Computed values

W₂SSeTe₂ [P3m1]; LDA; computed minimum direct band gap: 0.359 eV
Pb₂ZrTiO₆ [P4/mmm]; PBEsol; hole effective mass (harmonic mean over directions): 0.432 m_e
YTiMoIr₂ [I4̄m2]; PBEsol; lowest optical phonon frequency at Γ (imaginary shown as negative): 112.7 cm-1
Ag2O3 [Fdd2]; evGW@r²SCAN; computed E_gap: 1.56 eV
MnNi₇ [Fm3̄m]; r²SCAN; density of states within about 0.2 eV of the Fermi energy: 0.899 states/eV per atom; spin polarization near EF: -69.55 %; maximum local spin moment: 3.586 μB
B₂PAs [P3m1], ε_biax = +2.4% in the (0001) plane; HSE06@PBE; computed E_gap: 1.61 eV
HfSn₄Se₁₀ [P3̄m1]; HSE06+D3; computed E_gap: 1.23 eV
BaMg₂Si₂O₇ [C2/c]; PBEsol; me*: 0.42 m_e
RhPtAgAl [F4̄3m], pressurized to 15 GPa; r²SCAN; lattice constant a: 6.088 Å; density ρ: 12.74 g cm⁻³; mean NN distance: 2.636 Å; shortest center-to-vertex distance in the Pt coordination polyhedron: 2.636 Å; maximum first-shell Pt–neighbour separation r_max: 2.636 Å; relative volume change: -6.564 %
Zr₃PtNiMnAl₃ [P6̄]; MS2 (remark: doubtful: it includes the strain energy of another functional's geometry); E_form: -0.69 eV atom⁻¹
UIr₃B₂ [P6/mmm]; r²SCAN (remark: doubtful); lowest optical phonon frequency at Γ (imaginary shown as negative): 65.30 cm-1
La₃RhPd₂Ga₃ [P6̄2m]; PET-OMAD-S (machine-learned potential); volume per atom: 20.7 Å³ per atom
Ba₃BiO [Pm3̄m]; WC; volume per atom: 31.2 Å³ per atom
Re₄Fe₂PtNi₃ [P4mm], using the Mn₄Fe₂PtNi₃ cell parameters; r²SCAN; total magnetic moment per atom: 0.53 μB per atom
C₃H₅N₅ [P2₁/c], pressurized to 4 GPa; r²SCAN+D3(BJ); maximum first-shell H–neighbour separation r_max: 1.086 Å; relative volume change: -15.60 %
P2O3 [P21/m]; HSE06+D3(BJ); computed minimum direct band gap: 4.929 eV
NbMoWReSe8 [Pmm2]; vdW-DF; density of states within about 0.4 eV of the Fermi energy: 0.523 states/eV per atom
C₂H₁₂F₆N₆Ti [C2/m], ε_biax = +2.4% in the (001) plane; SevenNet-0+D3(BJ) (machine-learned potential); volume per atom: 10.0 Å³ per atom
Fe6In2SnPb3 [Imm2]; r²SCAN (remark: not the ground state); volume per atom: 19.5 Å³ per atom
La₅Pb₄ [C2/m]; HSE06; computed E_gap: 0.00 eV
CaNiN [P4/mmm], uniaxial strain ε = -0.8% along [001]; PBEsol; density of states within about 0.2 eV of the Fermi energy: 0.476 states/eV per atom; average band velocity magnitude at EF: 4.724 10⁵ m/s; E(ε) − E(0): 1.491 meV per atom; uniaxial normal stress (compression negative): -4.255 GPa
Ga3B2P2Sb3 [I-4m2]; SevenNet-l3i5 (machine-learned potential) (remark: doubtful: it relaxed to a cell whose proportions differ from the given one's by over 8%); VRH shear modulus G: 26.28 GPa; Hill-averaged Young's modulus: 67.04 GPa; C11: 75.13 GPa; C12: 22.25 GPa; C13: 43.69 GPa; C33: 92.33 GPa
InAsO₄ [C222₁]; SCAN0; computed E_gap: 5.45 eV
C14H14N4O4 [P-1]; r²SCAN+D3(BJ); computed minimum direct band gap: 1.949 eV
Ca₂ZnSb₂ [C2/m], ε_biax = +1% in the (010) plane; PBEsol; density of states within about 0.2 eV of the Fermi energy: 0.174 states/eV per atom; E(ε) − E(0): 1.324 meV per atom; average in-plane stress (σxx + σyy)/2 (tensile > 0): 0.809 GPa
TiCo5 [F-43m], +1.5% biaxial strain in the (001) plane; MACE-MPA-0 (machine-learned potential); E(ε) − E(0): 4.452 meV per atom; average in-plane stress (σxx + σyy)/2 (tensile > 0): 3.877 GPa
Al₃Mo₂Cu [P4/mmm], ε_biax = -2% in the (001) plane; r²SCAN; volume per atom: 14.4 Å³ per atom
LaPtPd₂Ga₂ [Cmmm], ε_biax = -3.6% in the (010) plane; r²SCAN (remark: doubtful); maximum first-shell Ga–neighbour separation r_max: 2.567 Å
Na₂BePbP₂ [P3m1], ε_biax = -3% in the (0001) plane; HSE06; volume per atom: 20.8 Å³ per atom
CoNiGeSi [Pm]; PBEsol; E_form: -0.48 eV atom⁻¹
Pb₅H₁₀N₂Te₂ [C2/c], pressurized to 6 GPa; r²SCAN+rVV10; me*: 0.46 m_e
KCuBi2O2Se2 [P-4m2], on the lattice of AgCuBi2O2Se2; HSE06; computed minimum direct band gap: 2.166 eV; hole effective mass (harmonic mean over directions): 0.598 m_e